Computed values

clean Ru(0001), reaction Ru(EtCp)2 → C14H17Ru* + H* (by C-H scission; Ru(EtCp)2 = bis(ethylcyclopentadienyl)ruthenium) at a full inhibitor layer of pivalic acid (bound by tBuCOOH → C5H9O2* + ½ H2; 3.8 per nm²), 1.57 nm² cell
functional: r²SCAN+rVV10
remark: an unconfirmed saddle; the inhibitors move aside, over an unknown barrier
transition-state Bader charge of the reacting Ru atom: 0.12 e
transition-state Bader charge of the reacting C atom: -0.17 e
transition-state Bader charge of the reacting H atom: -0.09 e

a-HfO2 substrate with 6.7 OH per nm² after the Ru(DMBD)(CO)3 precursor has reacted to give surface-bound Ru(DMBD)(CO)2 and free CO, reaction Ru(dmbd)(CO)2* + H2 → Ru(dmbd)(CO)(H2)* + CO, 1.19 nm² cell
functional: r²SCAN+rVV10
remark: one patch of a glass that a learned potential made; the precursor's own reaction is doubtful; the saddle covers only part of the step
transition-state Bader charge of the reacting Ru atom: 0.68 e
transition-state Bader charge of the reacting C atom: 1.18 e

amorphous SiO2 with 4.1 OH per nm², reaction O-H* + RuO4 → O-RuO3(OH)* at a full inhibitor layer of butyl(dimethylamino)dimethylsilane (bound by SiMe2(nBu)(NMe2) + H* → SiC6H15* + C2H7N; 2.1 per nm²), less one molecule per cell,, 1.45 nm² cell
functional: r²SCAN+rVV10
remark: one patch of a glass that a learned potential made; the slab has a lower form
transition-state Bader charge of the reacting Ru atom: 2.44 e

clean W(110), reaction Ru(tmm)(CO)3 → Ru(tmm)(CO)2* + CO* (Ru(tmm)(CO)3 = tricarbonyl(trimethylenemethane)ruthenium) at a full inhibitor layer of (dimethylamino)trimethylsilane (bound by SiMe3(NMe2) → SiC5H14N* + ½ H2; 2.0 per nm²), 1.48 nm² cell
functional: r²SCAN+rVV10
remark: the inhibitors move aside, over an unknown barrier
transition-state Bader charge of the reacting Ru atom: 0.72 e
transition-state Bader charge of the reacting C atom: -0.14 e

pristine RuO2(110), reaction aniline → C6H6N* + H* (by C-H scission), 1.18 nm² cell
functional: r²SCAN+rVV10
remark: r2SCAN+rVV10's magnetism here may be an artefact
transition-state Bader charge of the reacting Ru atom: 1.72 e
transition-state Bader charge of the reacting O atom: -0.97 e
transition-state Bader charge of the reacting C atom: -0.30 e
transition-state Bader charge of the reacting H atom: 0.45 e

bare Cu(111), reaction RuO4 → RuO3* + O* at a full inhibitor layer of pyrrole (bound by pyrrole → C4H4N* + ½ H2; 4.0 per nm²), less one molecule per cell,, 1.48 nm² cell
functional: r²SCAN+rVV10
transition-state Bader charge of the reacting Ru atom: 1.53 e
transition-state Bader charge of the reacting O atom: -1.03 e